| Formula | Case | Functional | Remark | ΔE_vac relative to the adsorbate-free surface [eV] |
|---|---|---|---|---|
| amorphous SiO2 with a surface OH density of 4.1 nm⁻² | adsorbed product of the step O-H* + O-AlEt2* → (O)2AlEt* + C2H6 (earlier: AlEt3 monomer binds at O-H and loses Et as C2H6), at a coverage of 0.69/nm² | r2SCAN on r2SCAN+rVV10 geometries | one small patch, and a learned potential made the glass; the surface is metastable, as it has a lower form; the product may have lower forms | -0.34 |